Task: estimate the PBEsol+SOC result for cobalt silicide (Co₃Si) (space group I4/mcm).
Answer: electronic density of states near the Fermi level (within about 0.2 eV) 1.334 states/eV per atom, highest spin moment of any atom 0.669 μB and max. abs. orbital moment on a single atom 0.033 μB

Task: estimate the MS-B86bl result for the (010) surface of Mg2Au3Cu (space group Cmmm) (6.7 Å film).
Answer: electronic density of states near the Fermi level (within about 0.2 eV) 0.378 states/eV per atom

Q: What does hybrid DFT (HSE06) give for ScZrPtPd intermetallic (space group F4̄3m)?
A: The electronic density of states near the Fermi level (within about 0.2 eV) is 0.616 states/eV per atom and the Fermi velocity averaged over the Fermi surface is 5.488 10⁵ m/s.

Q: What does hybrid DFT (HSE06) give for the (010) surface of Y3Ni2Si2 (space group Immm) (4.1 Å film)?
A: The electronic density of states near the Fermi level (within about 0.2 eV) is 0.692 states/eV per atom.

Task: estimate the DFT (r2SCAN) result for Ta₈Cr intermetallic (space group I4/mmm).
Answer: electronic density of states near the Fermi level (within about 0.2 eV) 1.222 states/eV per atom

Q: What does DFT (PBEsol) give for a (101̄0)-oriented surface of platinum boride (Pt₃B₂) (space group R3̄c) (film thickness 6.8 Å)?
A: The electronic density of states near the Fermi level (within about 0.2 eV) is 0.390 states/eV per atom.

Task: estimate the DFT (r2SCAN) result for Ca4La (space group R-3m).
Answer: electronic density of states near the Fermi level (within about 0.2 eV) 1.451 states/eV per atom

Q: What does optPBE-vdW give for a film, in (100) orientation, of magnesium lanthanum phosphide (MgLa₂P₂) (film thickness ~12 Å, plane indexed on the ordered lattice)?
A: The electronic density of states near the Fermi level (within about 0.2 eV) is 0.482 states/eV per atom.

Task: estimate the MVS result for a (110)-oriented surface of MgScZr₂ intermetallic (space group P4mm) (film thickness 11.1 Å).
Answer: electronic density of states near the Fermi level (within about 0.2 eV) 1.343 states/eV per atom

Task: estimate the DFT (r2SCAN) result for the (110) surface of MgSc3Pd2 (space group P4/mmm) (7.1 Å film) (remark: doubtful).
Answer: electronic density of states near the Fermi level (within about 0.2 eV) 0.913 states/eV per atom

Task: estimate the MGGAC result for a (110)-oriented surface of TaWCr₂ intermetallic (space group Fm3̄m) (film thickness 6.4 Å).
Answer: electronic density of states near the Fermi level (within about 0.2 eV) 1.203 states/eV per atom

Q: What does hybrid DFT (HSE06) give for a (100)-oriented surface of zirconium zinc sulfide (Zr₄Zn₂S) (space group C2/m) (film thickness 4.4 Å)?
A: The electronic density of states near the Fermi level (within about 0.2 eV) is 0.717 states/eV per atom.

Task: estimate the DFT (r2SCAN) result for a (112̄0)-oriented surface of CoCuAl₃ intermetallic (space group R3m) (film thickness 8.2 Å).
Answer: electronic density of states near the Fermi level (within about 0.2 eV) 0.420 states/eV per atom, electron spin polarization in an energy window around E_F -24.14 % and highest spin moment of any atom 1.852 μB

Q: What does hybrid DFT (HSE06) give for a film, in (100) orientation, of strontium palladium silicide (SrPd₂Si₂) (approximately 8 Å thick)?
A: The electronic density of states near the Fermi level (within about 0.2 eV) is 0.456 states/eV per atom.

Task: estimate the r²SCAN+rVV10 result for a 2D slab of Ti₂Te₂P (space group R3̄m) (number of layers: 2).
Answer: electronic density of states near the Fermi level (within about 0.2 eV) 0.393 states/eV per atom

Q: What does DFT (PBEsol) give for a (112̄0)-oriented surface of Ti₃TaIn₂ intermetallic (space group P3̄m1) (film thickness 9.3 Å)?
A: The electronic density of states near the Fermi level (within about 0.2 eV) is 1.168 states/eV per atom.

Q: What does hybrid DFT (HSE06) give for a film, in (100) orientation, of CaAu₂GaAl intermetallic (approximately 8 Å thick)?
A: The electronic density of states near the Fermi level (within about 0.2 eV) is 0.456 states/eV per atom.

Q: What does DFT (PBEsol) give for a film, in (101̄0) orientation, of MgZrAl intermetallic (thickness ≈ 14 Å, indices referred to the ordered cell, In substituted for the outermost Al) (remark: doubtful: the average over energy may be far from the value at the Fermi level itself, and can even change the other way)?
A: The electronic density of states near the Fermi level (within about 0.2 eV) is 0.806 states/eV per atom.

Q: What does DFT (PBEsol) give for the (110) surface of NpTe (space group Fm-3m) (10.8 Å film) (remark: doubtful)?
A: The electronic density of states near the Fermi level (within about 0.2 eV) is 4.237 states/eV per atom and the electron spin polarization in an energy window around E_F is 93.60 %.

Task: estimate the hybrid DFT (HSE06) result for BaYCo4P4 (space group P4/mmm).
Answer: electronic density of states near the Fermi level (within about 0.2 eV) 0.299 states/eV per atom

Q: What does SG4 give for a (110)-oriented surface of CaLa₃Pt₂ intermetallic (space group Pmc2₁) (film thickness 13.0 Å)?
A: The electronic density of states near the Fermi level (within about 0.2 eV) is 0.993 states/eV per atom.

Task: estimate the MS1 result for Ca₂AgIn intermetallic (space group Pmma) (remark: doubtful).
Answer: electronic density of states near the Fermi level (within about 0.2 eV) 0.581 states/eV per atom

Q: What does DFT (r2SCAN) give for strontium palladium silicide (SrPd₄Si₄) (space group I4/m)?
A: The electronic density of states near the Fermi level (within about 0.2 eV) is 0.198 states/eV per atom.

Q: What does DFT (r2SCAN) give for the (100) surface of CrPd8 (space group I4/mmm) (8.2 Å film) (remark: not the ground state)?
A: The electronic density of states near the Fermi level (within about 0.2 eV) is 1.573 states/eV per atom, the electron spin polarization in an energy window around E_F is 48.39 % and the highest spin moment of any atom is 3.376 μB.